When orthorhombic BeGeP$_{2}$ (Fdd2) is calculated with HSE06, the optical transition energy (median) is 5.712 eV. When SrLaCuS3 (Cmcm) is calculated with r2SCAN, the optical transition energy (median) is 6.011 eV. We ran HSE06+D3(BJ) on triclinic Si$_{2}$Sb$_{2}$Te$_{3}$S$_{3}$ (P1) and found that its optical transition energy (median) is 3.594 eV. When delafossite silver aluminium oxide (R$\bar{3}$m) is calculated with HISS, the optical transition energy (median) is 7.371 eV. When monoclinic GaIn$_{2}$N$_{3}$ (Cc) is calculated with r2SCAN, the optical transition energy (median) is 5.208 eV. We ran LAK on Ba substituting for Sr in SrSnO3 (Imma) (25% Ba) and found that its optical transition energy (median) is 9.585 eV. When monoclinic Ba$_{2}$N$_{6}$BrCl (Pm) is calculated with r2SCAN, the optical transition energy (median) is 8.203 eV and the alloy formation enthalpy from the P21/m parent compounds BaN$_{3}$Cl and BaN$_{3}$Br is 3.991 meV per atom. When monoclinic KNaCdPbS$_{4}$ (C2) is calculated with HSE06, the optical transition energy (median) is 6.229 eV. We ran HLE17 on rhombohedral tricalcium divanadate (R$\bar{3}$m) and found that its optical transition energy (median) is 7.055 eV. We ran DSH on Ca2MgTe2S (Immm) and found that its optical transition energy (median) is 6.458 eV. We ran evGW0@r²SCAN on triclinic YCuMo$_{2}$O$_{8}$ (P$\bar{1}$) and found that its optical transition energy (median) is 6.196 eV. When monoclinic AlGaSeSTe (Cc) is calculated with MS-PBEl, the optical transition energy (median) is 5.674 eV.